DFT results

ZrCuAl (Imma); r²SCAN; elastic modulus c11: 243 GPa; elastic modulus c12: 63.7 GPa; elastic modulus c13: 79.7 GPa; elastic modulus c22: 241 GPa; elastic modulus c23: 69.9 GPa; elastic modulus c33: 234 GPa
Ta2VO6 (C2/m); r2SCAN+U; elastic modulus c44: 48.9 GPa; elastic modulus c55: 90.6 GPa; elastic modulus c66: 53.6 GPa; elastic modulus c15: 30.0 GPa; elastic modulus c25: -2.9 GPa; elastic modulus c35: -0.6 GPa
C10H8N2Se (P-1); r2SCAN+rVV10; elastic modulus c24: -1.8 GPa; elastic modulus c25: -1.7 GPa; elastic modulus c26: 0.9 GPa; elastic modulus c34: -2.7 GPa; elastic modulus c35: 2.9 GPa; elastic modulus c36: 1.0 GPa
Mg3SeO6 (R-3); r²SCAN; elastic modulus c11: 276 GPa; elastic modulus c12: 85.2 GPa; elastic modulus c13: 89.0 GPa; elastic modulus c33: 244 GPa; elastic modulus c44: 92.9 GPa; elastic modulus c14: -5.9 GPa
Zn2Sn2Sb3As (C2); r2SCAN+rVV10; elastic modulus c46: -0.1 GPa
Rb2Na4P6O18·6H2O (P-1); r²SCAN; elastic modulus c45: -1.6 GPa; elastic modulus c46: -0.8 GPa; elastic modulus c56: -0.2 GPa
Mg2Zn3Al (R-3m); r²SCAN; elastic modulus c11: 113 GPa; elastic modulus c12: 51.2 GPa; elastic modulus c13: 48.8 GPa; elastic modulus c33: 121 GPa; elastic modulus c44: 25.8 GPa; elastic modulus c14: 6.1 GPa
La3AgC (C2/m); r²SCAN; elastic modulus c44: 23.4 GPa; elastic modulus c55: 16.7 GPa; elastic modulus c66: 11.7 GPa; elastic modulus c15: -4.0 GPa; elastic modulus c25: -2.7 GPa; elastic modulus c35: -6.0 GPa
CaPb2O2Cl2 (C2/m); r2SCAN+rVV10; elastic modulus c11: 80.2 GPa; elastic modulus c12: 27.8 GPa; elastic modulus c13: 13.9 GPa; elastic modulus c22: 69.0 GPa; elastic modulus c23: 19.5 GPa; elastic modulus c33: 40.4 GPa
PdP2 (C2/c); r²SCAN; elastic modulus c46: -23.7 GPa
YScS3 (Pnma); r²SCAN; elastic modulus c44: 22.2 GPa; elastic modulus c55: 49.7 GPa; elastic modulus c66: 48.0 GPa
Ba4Si2Te5Se3 (P1); r2SCAN+rVV10; elastic modulus c24: 13.0 GPa; elastic modulus c25: -0.3 GPa; elastic modulus c26: 0.4 GPa; elastic modulus c34: -6.3 GPa; elastic modulus c35: -0.4 GPa; elastic modulus c36: 0.7 GPa